Within r2SCAN+rVV10, the (1 0 0) face of CuGaSi$_{2}$As$_{4}$ (I$\bar{4}$, No. 82) is found to have a surface energy of 1.0 J m-2.
Within r2SCAN+rVV10, the (2 1 0) face of CdTe$_{2}$ (Pa$\bar{3}$, No. 205) is found to have a surface energy of 0.4 J m-2.
The (203) surface of K2Cu3Se3 (C2/m) was studied in r2SCAN+rVV10, where its surface energy equals 0.4 J m-2.
The (2 1 1) face of α-Zr$_{5}$Si$_{4}$ was studied in DFT-r2SCAN, where its surface energy equals 2.0 J m-2.
Within DFT-r2SCAN, the (2 1 0) face of orthorhombic zinc tin nitride (Pna2$_{1}$, No. 33) is found to have a surface energy of 1.7 J m-2.
The (0 0 1) face of Bi$_{3}$NbO$_{7}$ (C222$_{1}$, No. 20) was studied in DFT-r2SCAN, where its surface energy equals 0.5 J m-2.
The (1 0 0) face of Na$_{2}$Sr$_{2}$(SO$_{4}$)$_{3}$ (I2$_{1}$3, No. 199) was studied in DFT-r2SCAN, where its surface energy equals 1.1 J m-2.
The (120) surface of Pr4BiPdSe3 (Amm2) was studied in r2SCAN+rVV10, where its surface energy equals 0.8 J m-2.
The (01$\bar{1}$2) face of Co$_{5}$Te$_{8}$ (P$\bar{3}$m1, No. 164) was studied in DFT-r2SCAN, where its surface energy equals 0.5 J m-2.
The (213) surface of CaLaAgSe3 (Pnma) was studied in DFT-r2SCAN, where its surface energy equals 0.6 J m-2.
Within DFT-r2SCAN, the (0 0 1) face of HgSn$_{2}$Ge$_{4}$SiAs$_{2}$ (I$\bar{4}$m2, No. 119) is found to have a surface energy of 0.1 J m-2.
The (1 3 1) face of HfTa$_{8}$MoGa$_{2}$ (Cccm, No. 66) was studied in DFT-r2SCAN, where its surface energy equals 2.5 J m-2.